Computed values

At the r2SCAN+rVV10 level, ZrO2:Al,H (antipolar Pbca, Al = 3.12% of cations, H = 1.56% of anions) (zero external stress, random alloy modelled by one Zr31AlO63H SQS) shows an effective coordination number of O of 3.4 and a mean bond length of O of 2.138 Å.
According to r2SCAN+rVV10, vacancy-compensated antipolar Pbca-HfO2 (6.25 cation% Y, 6.25 cation% Gd, 3.12% of O sites vacant) (zero external stress, random alloy modelled by one Hf28Y2Gd2O62 SQS) has an effective coordination number of O of 3.3 and a mean bond length of O of 2.137 Å.